Relaxed structures from a DFT study of interstitial O near the interface of amorphous HfO2 on amorphous In3GaZn2O8

They can include metastable forms and reference structures, such as a clean host or a free molecule. Learned potentials proposed many of the starting structures, and made any amorphous part.

A periodic cell (Ga10Hf40In30O161Zn20, charge -1, net moment 1 μB), relaxed in r2SCAN:
261
Lattice="11 0 0 0 11 0 0 0 26.6804" pbc="T T T"
O 7.896 1.028 0.119
In 1.817 9.086 0.136
O 4.296 0.209 0.705
O 4.573 5.25 0.659
Ga 0.923 4.025 0.751
O 3.658 8.165 0.794
O 10.502 5.425 0.913
Zn 5.13 1.922 0.971
In 9.691 1.854 0.991
O 0.422 7.755 1.074
O 6.775 9.666 1.197
O 7.147 5.446 1.583
In 2.182 0.897 1.706
Zn 7.008 7.535 1.847
In 9.921 9.396 1.769
O 0.951 10.172 1.81
O 0.682 2.486 1.859
Zn 7.233 0.445 2.04
O 1.967 5.042 1.962
In 4.795 9.602 2.072
Zn 5.76 4.251 2.191
In 3.742 6.473 2.166
O 8.877 7.604 2.309
O 9.201 0.257 2.429
O 3.64 2.271 2.408
O 6.443 2.411 2.375
In 8.968 5.22 2.444
Ga 0.771 6.434 2.395
O 9.216 3.134 2.814
O 5.35 7.691 2.937
O 2.146 7.365 3.244
O 3.181 10.498 3.155
Zn 3.056 3.822 3.356
O 5.882 10.865 3.509
O 4.628 5.046 3.575
O 10.628 5.815 3.693
Zn 4.331 1.033 3.827
In 1.655 9.272 3.813
Zn 7.643 2.433 3.901
In 0.03 3.437 4.034
O 10.497 9.2 3.961
O 7.972 5.667 4.317
O 0.645 1.392 4.353
In 9.975 0.184 4.52
In 9.243 7.481 4.526
In 5.791 6.579 4.745
O 8.046 0.736 4.935
O 1.898 3.952 4.858
O 7.274 8.131 4.968
In 6.662 10.007 5.304
O 3.541 1.455 5.489
O 7.074 3.109 5.65
O 9.829 3.709 5.711
O 3.881 6.921 5.809
Ga 8.127 4.66 5.876
O 1.916 9.199 5.893
In 1.558 1.32 6.242
In 2.638 5.281 6.27
O 6.32 5.463 6.396
O 4.773 9.762 6.353
O 9.903 7.946 6.475
O 10.703 0.079 6.555
Ga 3.442 8.476 6.663
Ga 4.277 0.476 6.871
In 7.67 1.476 6.938
Zn 5.5 3.595 6.85
Zn 0.291 9.2 6.953
O 7.494 10.407 7.201
O 5.603 1.598 7.421
O 3.819 4.192 7.532
O 8.771 5.347 7.515
O 1.024 5.589 7.494
In 10.569 4.042 7.71
O 2.739 0.4 7.856
Ga 9.127 7.122 7.881
O 0.86 2.342 7.959
O 9.087 2.346 8.121
Zn 6.506 6.021 8.185
O 3.026 8.122 8.479
In 10.343 0.601 8.579
O 7.546 7.629 8.732
O 6.361 4.035 8.818
O 0.544 9.755 8.875
Zn 1.394 6.726 9.016
In 7.048 9.746 9.093
O 10.368 7.061 9.255
Zn 5.435 1.357 9.424
Zn 2.109 2.085 9.405
In 2.647 9.987 9.466
In 4.363 4.458 9.566
O 4.932 10.432 9.59
O 7.292 1.16 9.74
O 9.093 10.056 9.738
In 8.042 3.354 9.778
O 10.058 4.274 9.827
O 5.362 6.395 9.76
O 3.995 2.461 9.918
O 2.695 5.667 10.196
Ga 10.52 8.806 10.265
O 10.455 1.254 10.529
In 3.775 7.396 10.623
O 2.293 0.55 10.756
Ga 9.795 5.949 10.778
O 1.261 7.895 10.753
In 7.004 7.101 11.036
O 6.586 9.117 11.126
O 1.651 3.044 11.195
O 8 5.294 11.165
In 8.576 0.583 11.272
O 9.157 7.698 11.335
In 10.616 3.085 11.648
O 3.476 9.182 11.554
Ga 5.103 10.165 11.558
O 8.499 2.717 11.791
Zn 0.761 0.409 11.878
In 3.55 1.978 11.967
O 4.037 4.108 12.101
In 2.039 4.885 12.079
O 10.826 9.709 12.074
O 5.412 0.925 12.23
O 10.867 5.292 12.182
O 5.24 6.838 12.443
In 1.355 8.35 12.791
Zn 8.088 4.276 12.907
O 8.047 10.686 13.029
In 9.129 8.81 13.117
O 10.787 1.524 13.166
Ga 4.984 5.181 13.212
O 2.245 6.497 13.449
O 2.581 1.02 13.578
O 5.167 9.875 13.63
O 6.404 4.176 13.748
O 1.193 3.914 13.943
O 10.673 7.584 13.942
Zn 5.807 8.053 13.913
O 7.66 7.647 13.956
Hf 6.334 0.436 14.191
Zn 3.361 10.39 14.345
O 9.251 4.659 14.398
Hf 0.066 5.664 14.399
Zn 9.748 0.738 14.688
Hf 1.157 2.059 14.708
O 2.239 8.793 14.691
O 5.187 1.968 15.047
O 4.324 5.327 14.969
O 8.043 0.433 15.38
Hf 3.1 6.968 15.368
O 0.446 10.951 15.351
Zn 8.296 6.719 15.483
O 4.866 7.995 15.614
O 10.391 2.426 15.687
Hf 5.82 3.916 15.716
O 1.509 5.851 15.963
O 5.79 10.782 16.126
O 2.439 2.442 16.242
O 7.489 2.818 16.334
O 6.979 5.45 16.335
O 10.008 5.991 16.27
O 3.065 10.787 16.282
Hf 9.249 3.921 16.406
Hf 1.328 9.759 16.632
Hf 4.313 1.262 16.815
O 7.625 7.969 16.953
Hf 5.789 8.944 17.133
Hf 7.773 0.944 17.301
O 4.701 3.426 17.32
O 2.519 7.856 17.287
O 10.8 8.318 17.346
O 0.087 4.093 17.61
O 9.475 10.709 17.607
Hf 0.628 6.443 17.732
Hf 1.957 3.344 17.949
O 8.582 4.627 18.212
O 5.91 1.281 18.287
O 9.176 2.056 18.319
Hf 7.047 6.02 18.301
O 5.282 7.356 18.335
Hf 9.014 8.827 18.25
O 7.207 10.044 18.444
O 1.242 10.699 18.433
O 4.473 9.873 18.467
O 3.343 1.913 18.673
O 2.157 5.182 18.78
Hf 10.435 0.552 19.234
O 0.846 2.138 19.157
Hf 3.552 8.097 19.244
Hf 5.22 3.018 19.427
O 5.963 4.835 19.36
O 8.325 7.198 19.398
Hf 10.004 3.667 19.454
O 10.621 5.821 19.491
O 1.415 7.67 19.633
O 9.937 9.511 19.944
Hf 2.481 0.636 20.04
Hf 5.889 10.702 19.972
O 6.773 2.386 20.496
O 2.7 9.642 20.592
O 4.479 0.958 20.737
Hf 1.459 5.811 20.729
O 3.573 6.633 20.69
O 9.783 1.937 20.781
O 8.667 4.468 20.756
O 5.118 8.993 20.803
O 0.632 0.153 20.969
O 0.486 4.002 21.047
O 4.239 3.658 21.129
Hf 9.241 6.346 21.081
Hf 0.645 9.037 21.128
O 7.321 10.657 21.31
O 2.303 1.867 21.69
O 0.006 7.041 21.741
Hf 7.465 3.391 22.011
O 7.931 7.597 21.987
Hf 0.347 2.117 22.057
Hf 4.352 5.433 22.207
O 6.39 5.132 22.409
Hf 3.889 8.992 22.375
O 2.245 5.729 22.636
O 1.924 8.498 22.641
Hf 8.196 9.515 22.587
Hf 4.142 2.073 22.662
O 10.165 9.47 22.739
O 8.921 5.423 23.07
O 4.169 10.775 23.143
O 6.123 2.315 23.238
O 4.695 7.319 23.279
O 8.712 2.716 23.503
O 4.02 4.011 23.628
O 0.474 0.665 23.687
Hf 7.311 6.526 23.724
O 0.4 3.224 23.772
Hf 1.673 7.027 24.084
O 7.415 8.515 24.209
O 8.417 10.836 24.31
O 3.214 1.722 24.481
Hf 9.752 4.236 24.582
Hf 10.35 10.29 24.704
O 0.11 5.93 24.888
Hf 7.24 2.012 25.012
O 5.813 5.8 25.027
O 2.927 8.673 24.974
Hf 1.145 1.86 25.221
O 0.348 8.48 25.162
Hf 3.997 10.891 25.239
O 5.961 0.482 25.277
O 2.99 6.085 25.313
O 5.24 9.27 25.329
O 8.512 6.218 25.45
Hf 3.98 4.207 25.636
Hf 4.58 7.42 25.638
O 8.181 3.656 25.793
Hf 7.149 9.816 25.843
O 5.58 3.004 26.076
O 2.121 0.145 26.174
O 10.675 0.636 26.156
O 10.72 3.183 26.19
Hf 10.124 7.091 26.232
O 2.306 3.341 26.328
Zn 6.989 5.068 26.412
O 9.203 9.092 26.382
O 6.463 7.676 26.663

A periodic cell (Ga10Hf40In30O161Zn20), relaxed in r2SCAN:
261
Lattice="11 0 0 0 11 0 0 0 26.6804" pbc="T T T"
O 7.872 1.045 0.039
O 6.277 7.292 0.01
In 1.832 9.172 0.16
O 4.681 0.181 0.645
Ga 0.846 4.087 0.724
O 4.546 5.104 0.709
O 3.607 8.147 0.766
O 10.445 5.429 0.855
In 9.642 1.843 0.982
Zn 4.964 2.009 1.047
O 0.447 7.749 1.091
O 6.952 9.601 1.214
O 7.148 5.446 1.633
Zn 7.015 7.623 1.796
In 9.862 9.389 1.779
In 1.946 0.949 1.918
O 0.595 2.602 1.892
O 1.945 5.065 1.942
O 0.864 10.154 1.852
Zn 7.167 0.447 2.016
In 4.829 9.574 2
In 3.76 6.473 2.117
Zn 5.767 4.238 2.202
O 8.875 7.572 2.292
O 9.165 0.279 2.409
O 3.541 2.24 2.431
O 6.389 2.382 2.398
In 8.982 5.217 2.445
Ga 0.806 6.472 2.43
O 9.162 3.128 2.822
O 5.35 7.692 2.91
O 3.165 10.476 3.049
Zn 3.04 3.86 3.336
O 2.192 7.355 3.283
O 5.865 10.82 3.495
O 4.622 5.048 3.575
O 10.636 5.814 3.68
Zn 4.313 0.971 3.804
In 1.652 9.258 3.808
Zn 7.617 2.418 3.907
In 0.024 3.42 4.006
O 10.467 9.188 3.967
O 0.694 1.322 4.255
O 7.976 5.656 4.321
In 9.962 0.18 4.503
In 9.235 7.473 4.533
In 5.781 6.576 4.727
O 8.034 0.728 4.937
O 1.891 3.915 4.86
O 7.264 8.114 4.965
In 6.652 9.993 5.295
O 3.541 1.416 5.466
O 7.083 3.1 5.673
O 9.846 3.675 5.696
O 3.889 6.91 5.814
Ga 8.153 4.64 5.868
O 1.92 9.208 5.88
In 1.565 1.31 6.21
In 2.647 5.266 6.253
O 4.771 9.753 6.346
O 6.319 5.448 6.389
O 10.713 0.101 6.525
O 9.909 7.944 6.473
Ga 3.44 8.469 6.657
Ga 4.276 0.465 6.871
Zn 5.525 3.593 6.852
Zn 0.29 9.208 6.937
In 7.675 1.452 6.957
O 7.481 10.389 7.194
O 5.597 1.605 7.41
O 3.847 4.19 7.52
O 8.794 5.338 7.491
O 1.044 5.576 7.489
In 10.586 4.031 7.705
O 2.739 0.394 7.851
O 0.877 2.336 7.934
Ga 9.142 7.112 7.878
O 9.103 2.342 8.11
Zn 6.502 6.026 8.178
O 3.023 8.115 8.468
In 10.365 0.605 8.57
O 7.556 7.612 8.72
O 6.371 4.039 8.806
O 0.544 9.756 8.855
Zn 1.408 6.726 9.01
In 7.052 9.725 9.09
O 10.384 7.055 9.249
Zn 5.441 1.345 9.425
Zn 2.12 2.07 9.391
In 2.65 9.974 9.463
In 4.375 4.453 9.575
O 4.944 10.422 9.581
O 7.302 1.167 9.713
O 9.096 10.055 9.725
In 8.052 3.357 9.769
O 10.067 4.271 9.816
O 5.37 6.392 9.76
O 4.004 2.455 9.907
O 2.701 5.664 10.19
Ga 10.525 8.807 10.257
O 10.465 1.248 10.524
In 3.784 7.387 10.636
O 2.298 0.542 10.746
O 1.275 7.909 10.739
Ga 9.804 5.946 10.773
In 7.01 7.091 11.049
O 6.594 9.108 11.123
O 1.661 3.036 11.184
O 8.01 5.288 11.158
In 8.578 0.582 11.258
O 9.164 7.695 11.325
In 10.625 3.08 11.642
O 3.487 9.179 11.552
Ga 5.112 10.158 11.558
O 8.508 2.712 11.777
Zn 0.771 0.407 11.878
In 3.558 1.97 11.96
O 4.051 4.104 12.086
In 2.049 4.876 12.076
O 10.834 9.706 12.066
O 5.421 0.917 12.22
O 10.877 5.287 12.172
O 5.247 6.832 12.445
In 1.361 8.345 12.789
Zn 8.093 4.264 12.901
O 8.056 10.689 13.02
In 9.135 8.81 13.11
O 10.788 1.517 13.164
Ga 4.99 5.171 13.213
O 2.26 6.494 13.438
O 2.582 1.01 13.568
O 5.175 9.873 13.636
O 6.411 4.165 13.742
O 1.197 3.905 13.933
O 10.678 7.577 13.931
Zn 5.811 8.048 13.92
O 7.666 7.647 13.952
Hf 6.347 0.427 14.195
Zn 3.365 10.386 14.348
O 9.258 4.65 14.389
Hf 0.069 5.657 14.388
Zn 9.753 0.731 14.689
Hf 1.164 2.05 14.705
O 2.244 8.787 14.692
O 5.195 1.956 15.043
O 4.334 5.319 14.969
O 8.056 0.402 15.388
Hf 3.107 6.963 15.367
O 0.455 10.951 15.359
Zn 8.299 6.722 15.483
O 4.873 7.988 15.622
O 10.393 2.422 15.686
Hf 5.832 3.905 15.713
O 1.51 5.845 15.95
O 5.804 10.779 16.141
O 2.445 2.44 16.236
O 7.5 2.797 16.333
O 7.001 5.432 16.335
O 10.011 5.987 16.264
O 3.073 10.783 16.289
Hf 9.247 3.92 16.399
Hf 1.336 9.755 16.639
Hf 4.329 1.255 16.819
O 7.628 7.951 16.97
Hf 5.792 8.936 17.145
Hf 7.778 0.925 17.309
O 4.726 3.405 17.319
O 2.516 7.844 17.291
O 10.801 8.312 17.35
O 0.078 4.083 17.613
O 9.48 10.694 17.633
Hf 0.629 6.441 17.711
Hf 1.948 3.325 17.94
O 8.587 4.615 18.214
O 5.923 1.268 18.307
Hf 7.057 6.012 18.305
O 5.285 7.352 18.35
Hf 9.017 8.812 18.268
O 9.167 2.033 18.355
O 1.246 10.679 18.449
O 4.473 9.866 18.483
O 7.209 10.025 18.458
O 3.344 1.91 18.669
O 2.162 5.17 18.754
O 0.837 2.117 19.151
Hf 10.432 0.538 19.261
Hf 3.565 8.096 19.264
Hf 5.232 3.007 19.431
O 5.964 4.83 19.355
O 8.332 7.182 19.419
Hf 9.999 3.653 19.456
O 10.634 5.828 19.496
O 1.427 7.667 19.651
Hf 2.48 0.633 20.03
O 9.95 9.48 19.969
Hf 5.896 10.686 19.991
O 6.781 2.417 20.527
O 2.701 9.646 20.63
O 4.482 0.956 20.733
Hf 1.477 5.784 20.685
O 3.576 6.608 20.686
O 9.785 1.939 20.826
O 8.678 4.478 20.756
O 5.109 8.991 20.831
O 0.636 0.145 20.983
O 0.497 3.986 21.03
O 4.23 3.663 21.118
Hf 9.27 6.34 21.092
Hf 0.665 9.03 21.141
O 7.348 10.653 21.311
O 2.306 1.879 21.668
O 0.055 6.984 21.808
Hf 7.461 3.439 22.034
O 7.976 7.608 22.011
Hf 0.365 2.137 22.07
Hf 4.353 5.401 22.175
O 6.378 5.193 22.369
Hf 3.88 9.065 22.414
O 2.246 5.651 22.596
Hf 8.24 9.536 22.599
Hf 4.118 2.042 22.671
O 1.935 8.491 22.695
O 10.23 9.41 22.741
O 8.867 5.399 23.071
O 6.062 2.44 23.227
O 4.244 10.838 23.154
O 4.703 7.4 23.319
O 8.585 2.764 23.642
O 3.958 4.014 23.619
O 0.559 0.648 23.706
Hf 7.292 6.579 23.699
O 0.291 3.207 23.794
Hf 1.556 6.915 23.958
O 7.367 8.571 24.212
O 8.575 10.78 24.273
O 3.15 1.696 24.477
Hf 9.645 4.259 24.655
Hf 10.455 10.254 24.674
O 5.713 5.718 24.945
O 0.048 5.894 24.855
O 6.07 0.451 25.014
O 3.075 9.062 24.999
Hf 7.061 2.178 25.057
Hf 1.14 1.869 25.249
O 0.466 8.444 25.192
O 2.922 6.222 25.276
Hf 4.062 10.917 25.308
O 8.513 6.311 25.41
Hf 4.562 7.516 25.542
Hf 3.916 4.267 25.613
O 5.389 9.301 25.632
Hf 7.27 9.964 25.832
O 7.971 3.861 25.884
O 5.368 2.901 26.041
O 10.759 0.577 26.189
O 10.595 3.143 26.21
O 2.182 3.473 26.243
Hf 10.161 7.115 26.241
Zn 6.921 5.428 26.448
O 9.265 9.084 26.358
O 2.268 0.333 26.459

A periodic cell (Ga10Hf40In30O161Zn20, charge -1, net moment 1 μB), relaxed in r2SCAN:
261
Lattice="11 0 0 0 11 0 0 0 26.6804" pbc="T T T"
O 7.907 1.017 0.103
In 1.803 9.086 0.134
O 4.487 5.575 0.44
O 4.311 0.268 0.721
Ga 0.931 4.016 0.741
O 3.593 8.189 0.848
O 10.503 5.421 0.888
In 9.708 1.839 0.983
Zn 5.146 1.976 1.007
O 0.402 7.754 1.085
O 6.846 9.694 1.278
O 7.087 5.389 1.562
In 2.214 0.892 1.7
Zn 6.982 7.555 1.802
In 9.917 9.387 1.776
O 0.948 10.176 1.818
O 0.706 2.477 1.851
O 1.971 5.037 1.953
In 4.819 9.623 2.042
Zn 7.256 0.428 2.114
In 3.745 6.48 2.17
O 8.856 7.572 2.279
O 9.233 0.267 2.442
O 3.664 2.283 2.438
O 6.491 2.347 2.444
In 8.954 5.239 2.39
Ga 0.773 6.43 2.392
Zn 5.96 4.181 2.522
O 9.232 3.151 2.789
O 5.355 7.694 2.935
O 3.188 10.496 3.146
Zn 3.034 3.821 3.349
O 2.138 7.328 3.283
O 4.628 5.043 3.564
O 5.866 10.848 3.569
O 10.606 5.808 3.672
In 1.667 9.256 3.792
Zn 4.326 1.018 3.853
Zn 7.755 2.395 3.942
O 10.494 9.171 3.95
In 0.027 3.448 4.028
O 7.936 5.636 4.279
O 0.641 1.41 4.37
In 10.005 0.158 4.527
In 9.242 7.456 4.515
In 5.785 6.613 4.758
O 1.89 3.978 4.852
O 8.081 0.711 4.961
O 7.29 8.119 4.996
In 6.662 9.995 5.327
O 3.533 1.453 5.51
O 7.07 3.094 5.649
O 9.812 3.708 5.699
O 3.879 6.923 5.814
Ga 8.111 4.658 5.864
O 1.914 9.2 5.881
In 1.554 1.312 6.253
In 2.631 5.286 6.277
O 6.311 5.457 6.385
O 4.773 9.751 6.384
O 9.908 7.929 6.466
O 10.712 0.063 6.563
Ga 3.431 8.477 6.668
Ga 4.271 0.468 6.887
Zn 5.494 3.584 6.853
In 7.664 1.467 6.953
Zn 0.295 9.184 6.953
O 7.494 10.399 7.217
O 5.599 1.593 7.43
O 3.817 4.194 7.532
O 8.762 5.345 7.501
O 1.014 5.583 7.497
In 10.557 4.035 7.704
O 2.733 0.391 7.871
Ga 9.124 7.118 7.875
O 0.853 2.341 7.963
O 9.087 2.34 8.122
Zn 6.505 6.012 8.18
O 3.012 8.114 8.481
In 10.34 0.592 8.583
O 7.542 7.621 8.729
O 6.359 4.033 8.815
O 0.537 9.745 8.877
Zn 1.386 6.72 9.021
In 7.04 9.733 9.102
O 10.36 7.056 9.255
Zn 5.431 1.351 9.435
Zn 2.103 2.079 9.409
In 2.638 9.977 9.477
In 4.359 4.454 9.566
O 4.93 10.427 9.598
O 7.29 1.165 9.743
O 9.085 10.051 9.744
In 8.036 3.349 9.782
O 10.05 4.271 9.824
O 5.358 6.391 9.757
O 3.991 2.458 9.919
O 2.691 5.663 10.198
Ga 10.512 8.799 10.268
O 10.451 1.249 10.531
In 3.773 7.388 10.629
O 2.288 0.545 10.762
Ga 9.789 5.943 10.779
O 1.253 7.89 10.756
In 6.999 7.092 11.038
O 6.58 9.107 11.133
O 1.647 3.041 11.196
O 7.995 5.287 11.168
In 8.573 0.58 11.276
O 9.151 7.691 11.337
In 10.613 3.082 11.648
O 3.471 9.175 11.556
Ga 5.098 10.16 11.565
O 8.497 2.713 11.796
Zn 0.757 0.405 11.884
In 3.547 1.976 11.969
O 4.035 4.105 12.102
In 2.036 4.882 12.082
O 10.819 9.706 12.076
O 5.409 0.923 12.23
O 10.862 5.286 12.182
O 5.236 6.833 12.444
In 1.349 8.346 12.794
Zn 8.085 4.27 12.914
O 8.041 10.682 13.031
In 9.123 8.806 13.119
O 10.784 1.524 13.169
Ga 4.98 5.176 13.216
O 2.244 6.496 13.448
O 2.579 1.019 13.579
O 5.164 9.874 13.631
O 6.401 4.174 13.753
O 1.194 3.913 13.945
O 10.668 7.579 13.943
Zn 5.803 8.051 13.913
O 7.656 7.646 13.961
Hf 6.331 0.438 14.194
Zn 3.359 10.389 14.346
O 9.248 4.655 14.404
Hf 0.063 5.66 14.402
Zn 9.748 0.741 14.692
Hf 1.158 2.058 14.713
O 2.235 8.793 14.691
O 4.321 5.327 14.972
O 5.186 1.968 15.052
O 8.041 0.443 15.381
Hf 3.097 6.97 15.369
O 0.444 10.951 15.353
Zn 8.295 6.716 15.487
O 4.864 7.995 15.614
O 10.395 2.429 15.691
Hf 5.817 3.918 15.723
O 1.506 5.853 15.964
O 5.791 10.783 16.127
O 2.437 2.439 16.247
O 7.486 2.823 16.341
O 6.976 5.453 16.34
O 10.006 5.989 16.273
O 3.064 10.789 16.28
Hf 9.25 3.919 16.416
Hf 1.327 9.76 16.634
Hf 4.315 1.258 16.822
O 7.628 7.963 16.963
Hf 5.791 8.944 17.132
Hf 7.775 0.949 17.305
O 4.691 3.425 17.321
O 2.513 7.859 17.286
O 10.796 8.32 17.348
O 0.094 4.103 17.618
O 9.473 10.713 17.61
Hf 0.622 6.445 17.732
Hf 1.968 3.348 17.951
O 8.584 4.637 18.218
O 5.918 1.285 18.297
O 9.185 2.068 18.308
Hf 7.053 6.03 18.305
O 5.28 7.363 18.334
Hf 9.013 8.831 18.26
O 7.207 10.044 18.442
O 1.246 10.7 18.432
O 4.471 9.882 18.457
O 3.353 1.913 18.681
O 2.163 5.193 18.78
Hf 10.443 0.561 19.229
O 0.86 2.14 19.154
Hf 3.553 8.107 19.244
O 5.954 4.845 19.343
Hf 5.226 3.027 19.433
O 8.321 7.209 19.421
Hf 10.008 3.678 19.459
O 10.619 5.835 19.503
O 1.412 7.678 19.639
O 9.944 9.52 19.943
Hf 2.487 0.638 20.044
Hf 5.887 10.696 19.972
O 6.781 2.426 20.509
O 2.702 9.647 20.587
Hf 1.455 5.814 20.717
O 3.581 6.655 20.703
O 4.486 0.952 20.754
O 9.797 1.94 20.766
O 8.682 4.484 20.766
O 5.119 8.988 20.787
O 0.635 0.158 20.969
O 0.494 4 21.044
O 4.24 3.663 21.128
Hf 9.228 6.365 21.114
Hf 0.643 9.048 21.125
O 7.319 10.671 21.307
O 2.311 1.859 21.703
O 0.006 7.043 21.771
Hf 7.461 3.438 22.025
O 7.936 7.625 22.026
Hf 0.35 2.12 22.056
Hf 4.349 5.432 22.208
O 6.377 5.17 22.369
Hf 3.902 8.964 22.374
O 2.234 5.734 22.609
O 1.922 8.527 22.643
Hf 8.174 9.546 22.613
Hf 4.152 2.058 22.674
O 10.152 9.476 22.749
O 8.853 5.418 23.097
O 4.241 10.714 23.177
O 6.129 2.348 23.257
O 4.764 7.337 23.287
O 8.739 2.697 23.467
O 3.976 3.988 23.609
O 0.493 0.665 23.685
O 0.412 3.224 23.771
Hf 7.242 6.569 23.761
Hf 1.611 7.032 24.032
O 7.332 8.593 24.22
O 8.441 10.891 24.321
O 3.229 1.678 24.48
Hf 9.749 4.224 24.563
Hf 10.367 10.3 24.698
O 0.049 5.942 24.85
Hf 7.295 1.962 24.972
O 5.761 5.703 24.953
O 2.994 8.714 24.961
O 5.972 0.454 25.227
Hf 1.171 1.857 25.218
O 2.915 6.093 25.203
O 0.363 8.485 25.176
Hf 4.008 10.826 25.262
O 8.45 6.262 25.481
Hf 3.982 4.238 25.6
Hf 4.537 7.335 25.694
O 5.258 9.24 25.713
O 8.181 3.637 25.752
Hf 7.186 9.863 25.917
O 5.579 3.059 26.134
O 2.137 0.139 26.183
O 10.7 0.636 26.154
O 10.726 3.18 26.184
Hf 10.1 7.085 26.23
O 2.324 3.351 26.32
Zn 6.877 4.942 26.399
O 9.214 9.106 26.38
O 6.486 7.609 26.591
